DFT results

Zn2InAsO6 (space group C2/c) by r²SCAN => avg. Bader vol. (Zn) 10.4 Å3, avg. Bader vol. (In) 11.6 Å3, avg. Bader vol. (As) 6.2 Å3, avg. Bader vol. (O) 12.4 Å3
KMg₂FeAlSi₃O₁₂ (space group #1) by r²SCAN+U => avg. Bader vol. (K) 20.6 Å3, avg. Bader vol. (Mg) 4.6 Å3, avg. Bader vol. (Fe) 7.0 Å3, avg. Bader vol. (Al) 3.4 Å3, avg. Bader vol. (Si) 2.8 Å3, avg. Bader vol. (O) 16.2 Å3
K3Na2ZnF9 (space group P-3m1) by r²SCAN => avg. Bader vol. (K) 19.5 Å3, avg. Bader vol. (Na) 7.1 Å3, avg. Bader vol. (Zn) 7.0 Å3, avg. Bader vol. (F) 15.4 Å3
W₅Mo₇ (space group #10) by r²SCAN => avg. Bader vol. (W) 16.5 Å3, avg. Bader vol. (Mo) 15.2 Å3